{"compound": "Rb2Sn3Te5", "space_group": "C2/m", "method": "r2SCAN", "mass density [g/cm3]": 4.852, "avg. NN distance rNN [angstrom]": 3.075, "a-axis length [angstrom]": 17.17, "b-axis lattice constant [angstrom]": 4.564, "c [angstrom]": 11.98, "angle between the a and c axes of the conventional cell [°]": 121.9}
{"compound": "Cu7Ag2", "space_group": "P-31m", "system": "+4.5% shear strain between [0001] and [1-100]", "method": "r2SCAN", "calculated Eg [eV]": 0.0}
{"compound": "ZrRhPdAg", "space_group": "Pmmm", "system": "cell parameters taken from ZrRhPdCu", "method": "OFR2", "D(E) averaged from about 0.2 eV below to about 0.2 eV above EF [states/eV per atom]": 0.195, "average vF [10⁵ m/s]": 4.102}
{"compound": "RuGe", "space_group": "P6/mmm", "system": "cell parameters taken from FeGe", "method": "r2SCAN", "elastic modulus C13 [GPa]": 178.8, "elastic modulus C33 [GPa]": 374.5, "elastic modulus C44 [GPa]": 73.86, "maximum local spin moment [μB]": 0.884, "Poisson's ratio (Hill)": 0.386, "polycrystalline longitudinal elastic wave velocity vl [km s⁻¹]": 6.390}
{"compound": "α-BeO", "system": "under uniaxial strain of -1.2% in the [1-100] direction", "observed": "unstrained BeO (P63mc): refractive index 1.716 (powder, fired at 1300 C); unstrained BeO (wurtzite, P63mc): exciton binding energy 175 meV, or 0.175 eV", "method": "HSE06+BSE", "binding energy of the lowest zero-momentum exciton [eV]": 0.662, "EX (lowest bright state) [eV]": 9.027, "refractive index at 589 nm including excitonic effects": 1.790}
{"compound": "CrRuFe2P4", "space_group": "Pm", "method": "HSE06", "net magnetization [μB/atom]": 0.5}
{"compound": "N", "space_group": "P-1", "system": "under uniaxial strain of +1.5% in the [010] direction", "method": "LDA", "electron effective mass [m_e]": 1.34}
{"compound": "ZrCu3S4", "space_group": "P-43m", "system": "(001) biaxial strain, ε = -1.5%", "method": "TM", "D(E) averaged from about 0.2 eV below to about 0.2 eV above EF [states/eV per atom]": 1.004}
{"compound": "ZrGeO4", "space_group": "Cmmm", "method": "PBEsol", "hole effective mass (harmonic mean over directions) [m_e]": 1.691, "G_VRH [GPa]": 107.0, "aggregate Young's modulus Y (VRH) [GPa]": 275.9, "Poisson's ratio (Hill)": 0.289, "polycrystalline longitudinal elastic wave velocity vl [km s⁻¹]": 7.978}
{"compound": "NiAu2CuSn2", "space_group": "Immm", "method": "PBEsol", "average volume per atom [Å³ per atom]": 17}
{"compound": "Mo3Ag", "space_group": "Pm-3n", "method": "PET-OMAD-S (machine-learned potential)", "average volume per atom [Å³ per atom]": 15}
{"compound": "BeHg3S4", "space_group": "P-43m", "method": "r2SCAN", "hole effective mass (harmonic mean over directions) [m_e]": 0.883, "median optical excitation energy [eV]": 4.678}